rev-vdW-DF2 predicts that AlH2(EtCp) adsorbed on Al/Ir-terminated IrAl(110) (remark: this method missed its lab check; a bond is so stretched that an adsorbate may be little more than its pieces; a pose with a barely broken bond is lower; some starts fell apart, so it may be short-lived) has a chemisorption or physisorption energy (negative if bound) of -3.37 eV and a formation energy, ΔE_form, using solid Al, CH4 gas and H2 gas as references of 4.35 eV.
r²SCAN+rVV10 + spin-orbit coupling predicts that Nb_Zr defect in a free-standing 1T-ZrSe2 monolayer (remark: depends on the cell's size; such values missed their lab check) has a transition level ε(−2/−1) measured from the VBM of 0.95 eV, a transition level ε(−2/−1) measured down from the CBM of -0.26 eV and an ε(-1/-2) − E_vac of -4.88 eV.
PBE0-D3(BJ) gives gaseous Cu(hfac)2(py) (hfac: hexafluoroacetylacetonato, py: pyridine) a dipole moment of 7.14 D, a HOMO level of -7.39 eV, a calculated energy difference between the LUMO and the HOMO of 4.56 eV, a ZPVE of 594.6 kJ mol⁻¹, a standard molar entropy at 298 K of 841 J/(mol K) and a harmonic ν̃ of the most intense IR band of 1239 cm⁻¹.
DFT (r2SCAN) predicts that an O atom (bonded to 1 In, 1 Ga and 2 Zn; 2.83 Å from the defect) at interstitial H (charge +1; as a hydroxyl; nearest metals Zn at 2.5 Å, Zn at 2.5 Å, In at 2.6 Å, Zn at 2.7 Å and In at 2.7 Å) in amorphous 1:1:4 indium-gallium-zinc oxide (remark: not checked against measurements; a learned potential made the glass; includes a lasting rearrangement of the glass; without the cell's charged background, about 0.2 eV higher per unit of positive charge; with the core hole its sign may differ) has an initial-state contribution to the O 1s binding energy shift from the average over O atoms in the defect-free film of 0.15 eV and an initial-state O 1s core-level shift (CLS) from the same atom's binding energy in the pristine structure of 0.22 eV.
DD-RSH-CAM gives O-site H (H_O) in bixbyite indium oxide (Ia-3) a nearest-neighbor H-In distance (charge state +1) of 2.10 Å and a distance of the H atom from the lattice site, charge +1 of 0.18 Å.
RPBE//rev-vdW-DF2 predicts that the reaction Al(N(CH3)2)3F* → Al(N(CH3)2)3* + F* on Al/Rh-terminated RhAl(110) has an activation barrier relative to the adsorbed reactant of 0.61 eV.
LAK on r²SCAN geometries predicts that an O atom (neighbours Ga at 1.89 Å (which has 4 O), In at 2.11 Å (6 O), Zn at 2.14 Å (4 O), In at 2.25 Å (6 O); 3.95 Å from the defect) at an O vacancy (charge +2; the missing O was bonded to 2 In, 1 Ga and 1 Zn; nearest metals Zn at 2.2 Å, Ga at 2.4 Å, In at 2.4 Å, In at 2.6 Å and Zn at 3.5 Å) in amorphous 2:1:1 indium-gallium-zinc oxide (remark: such values missed their lab check; a learned potential made the glass) has a ¹⁷O quadrupole coupling constant (C_Q) of -2.52 MHz and a ηQ of 0.61.
DFT (r2SCAN) predicts that Si on V's site paired with one V vacancy in VSi2 (P6222) (remark: this method missed its lab check on diffusion in compounds; uses lower magnetic states in which it wasn't relaxed) has an effective defect formation energy in the stoichiometric compound at 300 °C of 5.23 eV.